Computed values

r²SCAN run on Y₄Pd₃Cu in Pmm2, neutral Cu-on-Y antisite defect (CuY) (next to 2 Cu and 5 Pd), calculated in a cell of 32 atoms finished: average outward relaxation of the first-neighbor shell around the defect = -0.123 Å, greatest distance moved by any host atom = 0.235 Å
r²SCAN run on Ag5Cu6Al in Cm, neutral Ag vacancy (next to 5 Ag, 2 Al and 5 Cu), 36-atom cell finished: average outward relaxation of the first-neighbor shell around the defect = -0.056 Å, greatest distance moved by any host atom = 0.088 Å
r²SCAN run on Ta₂NbWCo₈ in P3m1, neutral W-on-Ta antisite defect (WTa) (next to 12 Co, 3 Ta and 1 W), calculated in a cell of 36 atoms finished: average outward relaxation of the first-neighbor shell around the defect = -0.017 Å, greatest distance moved by any host atom = 0.063 Å
r²SCAN run on Ga₃PAs₂ in P3m1, neutral As vacancy defect (VAs) (site 1 of 4), calculated in a cell of 36 atoms finished: average outward relaxation of the first-neighbor shell around the defect = -0.241 Å, greatest distance moved by any host atom = 0.335 Å
r²SCAN run on KAs₄O₆Br in P6/mmm, neutral O vacancy defect (VO), calculated in a cell of 36 atoms finished: average outward relaxation of the first-neighbor shell around the defect = -0.078 Å, greatest distance moved by any host atom = 0.178 Å
r²SCAN run on TiNbCo₈Al₂ in P3m1, neutral Al-on-Co antisite defect (AlCo) (site 4 of 4), calculated in a cell of 36 atoms (remark: doubtful) finished: average outward relaxation of the first-neighbor shell around the defect = 0.027 Å, greatest distance moved by any host atom = 0.086 Å
r²SCAN run on V₂MoMn in P4/mmm, neutral Mo vacancy defect (Va(Mo)), calculated in a cell of 32 atoms finished: average outward relaxation of the first-neighbor shell around the defect = -0.073 Å, greatest distance moved by any host atom = 0.075 Å
r²SCAN run on Y₂TeSe in P4mm, neutral Se vacancy defect (VSe), calculated in a cell of 32 atoms finished: average outward relaxation of the first-neighbor shell around the defect = -0.036 Å, greatest distance moved by any host atom = 0.260 Å
r²SCAN run on Ba2TiSe4 in P21/m, neutral Ba vacancy (11-fold site), 28-atom cell finished: average outward relaxation of the first-neighbor shell around the defect = 0.042 Å, greatest distance moved by any host atom = 0.258 Å
r²SCAN+rVV10 run on TaMoS₃Se in P3̄m1, neutral Ta-on-Mo antisite defect (TaMo), calculated in a cell of 36 atoms finished: average outward relaxation of the first-neighbor shell around the defect = 0.025 Å, greatest distance moved by any host atom = 0.030 Å
r²SCAN run on LaIrGe₂Si in I4mm, neutral Si-on-Ge antisite defect (SiGe), calculated in a cell of 25 atoms finished: average outward relaxation of the first-neighbor shell around the defect = -0.052 Å, greatest distance moved by any host atom = 0.065 Å
r²SCAN run on Ca2Pd4InSb3 in P-4m2, neutral Sb-on-Ca antisite, 30-atom cell finished: average outward relaxation of the first-neighbor shell around the defect = -0.003 Å, greatest distance moved by any host atom = 0.190 Å
r²SCAN run on Ga₆AlAsSb₆ in Imm2, neutral Al-on-Sb antisite defect (AlSb) (site 3 of 3), calculated in a cell of 28 atoms finished: average outward relaxation of the first-neighbor shell around the defect = -0.106 Å, greatest distance moved by any host atom = 0.151 Å
r²SCAN run on MgAu5Bi in P4/mmm, neutral Au-on-Bi antisite, 28-atom cell finished: average outward relaxation of the first-neighbor shell around the defect = -0.098 Å, greatest distance moved by any host atom = 0.106 Å
r²SCAN run on Ag₁₁CuSn₃Sb in Pmm2, neutral Ag vacancy defect (VAg) (site 2 of 6), calculated in a cell of 32 atoms finished: average outward relaxation of the first-neighbor shell around the defect = -0.051 Å, greatest distance moved by any host atom = 0.181 Å
rVV10 run on VMn2Se3 in Pm, neutral Se vacancy (next to 2 Mn and 2 V), 24-atom cell finished: average outward relaxation of the first-neighbor shell around the defect = -0.130 Å, greatest distance moved by any host atom = 0.821 Å